Simulation summary

Task: estimate the r2SCAN result for V<sub>Al</sub>[0] (site 2 of 2) in orthorhombic Al<sub>3</sub>Pd (Pnma) (cell size N<sub>atoms</sub> = 32).
Answer: density of states within about 0.4 eV of the Fermi level 0.291 states/eV per atom

Task: estimate the PBEsol result for V substituting for Ga in Ti2GaC MAX phase (P63/mmc) (12.5% V).
Answer: density of states within about 0.4 eV of the Fermi level 0.517 states/eV per atom, spin polarisation near the Fermi level 7.11 %, net spin moment of the cell 1.946 μB and largest spin moment on one atom 1.409 μB

Q: What does r2SCAN give for a neutral Hg vacancy in RhHg2 (P4/mmm) (24-atom cell)?
A: The density of states within about 0.4 eV of the Fermi level is 0.477 states/eV per atom.

Q: What does TM give for monoclinic Sc<sub>6</sub>Sb<sub>2</sub>As<sub>3</sub>Te (C2/m)?
A: The density of states within about 0.4 eV of the Fermi level is 0.290 states/eV per atom.

Task: estimate the revTPSS result for hexagonal Mg<sub>15</sub>Si (P-6m2).
Answer: density of states within about 0.4 eV of the Fermi level 0.400 states/eV per atom

Task: estimate the PBEsol result for Al<sub>Ge</sub> in trigonal ordered Sn<sub>0.125</sub>Ge<sub>0.125</sub>Si<sub>0.75</sub> (P3m1) (1 of 4 replaced).
Answer: density of states within about 0.4 eV of the Fermi level 0.108 states/eV per atom

Q: What does r²SCAN+SOC give for Hf<sub>Y</sub> in tetragonal Al<sub>5</sub>NiY (P4/mmm) (1 of 4 replaced)?
A: The density of states within about 0.4 eV of the Fermi level is 0.297 states/eV per atom.

Q: What does HSE06 give for orthorhombic Bi<sub>2</sub>In<sub>3</sub>ScO<sub>4</sub> (Amm2)?
A: The density of states within about 0.4 eV of the Fermi level is 0.202 states/eV per atom and the highest zone-centre vibration of the computed cell is 661.5 cm⁻¹.

Task: estimate the TASK result for V<sub>Ca</sub>[0] (4-fold site) in orthorhombic Sn<sub>3</sub>Ca<sub>5</sub>H (Fmmm) (cell size N<sub>atoms</sub> = 36).
Answer: density of states within about 0.4 eV of the Fermi level 0.444 states/eV per atom

Task: estimate the r²SCAN+SOC result for As<sub>Ge</sub> in tetragonal IrBaGe (P4/nmm) (1 of 16 replaced).
Answer: density of states within about 0.4 eV of the Fermi level 0.530 states/eV per atom

Task: estimate the PBEsol result for V<sub>La</sub>[0] in tetragonal YLa<sub>6</sub>S<sub>8</sub> (I4/mmm) (cell size N<sub>atoms</sub> = 30) (remark: doubtful).
Answer: density of states within about 0.4 eV of the Fermi level 0.381 states/eV per atom

Q: What does PBEsol give for Te<sub>Se</sub> (site 1 of 2) in rhombohedral AgPd<sub>3</sub>Se<sub>6</sub> (R3) (1 of 24 replaced) (remark: doubtful)?
A: The density of states within about 0.4 eV of the Fermi level is 0.454 states/eV per atom.

Q: What does PBEsol give for tetragonal Pd<sub>2</sub>BaP (I4<sub>1</sub>/amd)?
A: The density of states within about 0.4 eV of the Fermi level is 0.403 states/eV per atom.

Q: What does HSE06+D3(BJ) give for monoclinic Sn<sub>3</sub>ZrSe<sub>8</sub> (P2/m) (remark: doubtful)?
A: The density of states within about 0.4 eV of the Fermi level is 0.041 states/eV per atom.

Task: estimate the LDA result for Cu substituting for Ni in SrNi2Ge (P63/mmc) (1 in 16).
Answer: density of states within about 0.4 eV of the Fermi level 0.611 states/eV per atom

Task: estimate the PBEsol result for orthorhombic NiAl<sub>7</sub>Cu<sub>4</sub>O<sub>16</sub> (Cmm2) (dopants on nearby sites).
Answer: density of states within about 0.4 eV of the Fermi level 0.473 states/eV per atom, spin polarisation near the Fermi level -61.59 %, net spin moment of the cell 5.997 μB and largest spin moment on one atom 0.602 μB

Q: What does WC give for Zn<sub>Pd</sub> (next to 6 Ag, 2 In and 3 Ni) in trigonal In<sub>2</sub>AgNiPd (P3m1) (1 of 6 replaced)?
A: The density of states within about 0.4 eV of the Fermi level is 0.494 states/eV per atom.

Q: What does PBEsol give for a neutral Ni-on-Co antisite in CoNi2Cu (P4/mmm) (32-atom cell)?
A: The density of states within about 0.4 eV of the Fermi level is 1.012 states/eV per atom, the spin polarisation near the Fermi level is -55.77 %, the net spin moment of the cell is 20.74 μB and the largest spin moment on one atom is 1.714 μB.

Task: estimate the r²SCAN+rVV10 result for orthorhombic Sn<sub>2</sub>Mg<sub>5</sub> (Ibam).
Answer: density of states within about 0.4 eV of the Fermi level 0.356 states/eV per atom

Q: What does r²SCAN+SOC give for Sn<sub>Ti</sub> in orthorhombic Ti<sub>2</sub>CaO<sub>4</sub> (Cmcm) (1 of 12 replaced)?
A: The density of states within about 0.4 eV of the Fermi level is 0.392 states/eV per atom.

Q: What does HISS give for Ti<sub>Zr</sub> (15-fold site) in orthorhombic Zr<sub>3</sub>MgN (Cmcm) (1 of 18 replaced)?
A: The density of states within about 0.4 eV of the Fermi level is 0.437 states/eV per atom.

Task: estimate the HSE06 result for Li<sub>Ag</sub> in orthorhombic Ga<sub>2</sub>AgPtSr (Cmme) (1 of 6 replaced).
Answer: density of states within about 0.4 eV of the Fermi level 0.461 states/eV per atom

Q: What does r2SCAN give for tetragonal ordered Mg<sub>0.5</sub>Cd<sub>0.5</sub>Te (P4/mmm)?
A: The density of states within about 0.4 eV of the Fermi level is 0.309 states/eV per atom and the energy of mixing from CdTe and MgTe in the Fm-3m structure is 11.09 meV/atom.

Q: What does PBEsol give for In<sub>Al</sub> in monoclinic Al<sub>2</sub>Ca<sub>3</sub>Si<sub>2</sub> (C2/m) (1 of 10 replaced)?
A: The density of states within about 0.4 eV of the Fermi level is 0.349 states/eV per atom.

Q: What does r²SCAN+rVV10+SOC give for Ta2Nb4CN5 (P-6m2)?
A: The density of states within about 0.4 eV of the Fermi level is 0.279 states/eV per atom.

Task: estimate the r2SCAN result for Hf<sub>Ti</sub> in tetragonal CuTiZr (P4/nmm) (1 of 8 replaced).
Answer: density of states within about 0.4 eV of the Fermi level 0.714 states/eV per atom

Task: estimate the HSE06 result for Ba<sub>Sr</sub> in orthorhombic distrontium cuprate (Immm) (1 of 10 replaced).
Answer: density of states within about 0.4 eV of the Fermi level 0.095 states/eV per atom

Task: estimate the GFN1-xTB (tight binding) result for monoclinic PdTi<sub>4</sub>S<sub>8</sub> (C2/m) (remark: doubtful: it relaxed to a cell whose proportions differ from the given one's by over 8%).
Answer: density of states within about 0.4 eV of the Fermi level 1.884 states/eV per atom

Q: What does LDA give for S<sub>B</sub> (9-fold site) in monoclinic Ti<sub>3</sub>B<sub>4</sub> (C2/m) (1 of 20 replaced)?
A: The density of states within about 0.4 eV of the Fermi level is 0.347 states/eV per atom.

Task: estimate the PBEsol result for V<sub>Mn</sub>[0] (site 1 of 3) in orthorhombic RuMn<sub>5</sub>Nb<sub>6</sub> (Immm) (cell size N<sub>atoms</sub> = 24).
Answer: density of states within about 0.4 eV of the Fermi level 0.591 states/eV per atom

Q: What does TM give for Br substituting for Se (next to 3 Cr and 1 Mn) in AgCr4MnSe8 (I-4m2) (1 in 16) (remark: doubtful)?
A: The density of states within about 0.4 eV of the Fermi level is 0.321 states/eV per atom, the spin polarisation near the Fermi level is 51.68 %, the net spin moment of the cell is 23.4 μB and the largest spin moment on one atom is 4.218 μB.

Q: What does TPSS give for C40 tantalum disilicide?
A: The density of states within about 0.4 eV of the Fermi level is 0.294 states/eV per atom.